Computed values

Sn2Si3Ge5 (R3m) | SevenNet-l3i5 (machine-learned potential) | E_f 0.05 eV per atom
Cs2CdPbH6 (Fm-3m) | PET-MAD-S 1.6 (machine-learned potential) | E_f -0.01 eV per atom
LiNbS3 (R3c) | PET-MAD-S 1.6 (machine-learned potential) | E_f -1.13 eV per atom
ZnSiPSb (Pmm2) | GGA-PBE | E_f -0.04 eV per atom
InGaSb2 (P3m1) | GGA-PBEsol | E_f -0.08 eV per atom
K5NaSe3 (P-62m) | SCAN (remark: doubtful: it includes the strain energy of another functional's geometry) | E_f -1.10 eV per atom
FeCoNi (Amm2) | MACE-MPA-0 (machine-learned potential) | E_f 0.02 eV per atom
Hf2ZrSi2N5 (I4/mmm) | rSCAN (remark: doubtful: it includes the strain energy of another functional's geometry) | E_f -0.97 eV per atom
Sb3Ga2PAs4 (R3m) | TPSS (remark: doubtful: it includes the strain energy of another functional's geometry) | E_f -0.07 eV per atom
Li2AuAlN2 (Pmn21) | revPBE | E_f -0.40 eV per atom
Ni3Cu3Si2 (Pmm2) | GGA-PBEsol | E_f -0.31 eV per atom
BaSr2Hf3O9 (P-3m1) | SevenNet-0 (machine-learned potential) | E_f -3.41 eV per atom
Fe2CoNiB4 (Pm) | r²SCAN (remark: doubtful: it includes the strain energy of another functional's geometry) | E_f -0.24 eV per atom
Zr2TiN3 (P2/m) | GGA-PBEsol | E_f -1.92 eV per atom
Mg3InAlO6 (R3m) | SevenNet-0 (machine-learned potential) | E_f -2.29 eV per atom
Ga3Al2Sb5 (R3m) | PBE+D4 (remark: doubtful: it includes the strain energy of another functional's geometry) | E_f -0.10 eV per atom
MnZnSe2 (R3m) | r²SCAN (remark: not the ground state; doubtful: it includes the strain energy of another functional's geometry) | E_f -0.86 eV per atom
Li2NiAlO4 (C2/m) | optB88-vdW (remark: doubtful: it includes the strain energy of another functional's geometry) | E_f -2.30 eV per atom
MoAg (P4/mmm) | AM05 | E_f 0.50 eV per atom
BiP (P-6m2) | GGA-PBE | E_f 0.26 eV per atom
HfZrTi2Se8 (Pmm2) | MACE-MPA-0 (machine-learned potential) | E_f -1.05 eV per atom
In2PAs (R3m) | MACE-MPA-0+D3(BJ) (machine-learned potential) | E_f -0.18 eV per atom
CsCoCl3 (R-3m) | WC (remark: not the ground state; doubtful: it includes the strain energy of another functional's geometry) | E_f -1.20 eV per atom
Sn3Si5 (P3m1) | PET-OMAD-S (machine-learned potential) | E_f 0.17 eV per atom